Simulation summary

Calculations on a neutral Li interstitial in Ge3Si (P3m1) (36-atom cell, Ge-rich) with DFT-LDA yield a defect formation enthalpy ΔH_f of -0.1 eV.
With DFT (r2SCAN), we obtain for a neutral Al vacancy (next to 11 Al and 1 Cu) in CuAl4 (Immm) (35-atom cell, Al-rich) (remark: doubtful: it includes the strain energy of another functional's geometry) a defect formation enthalpy ΔH_f of 0.6 eV.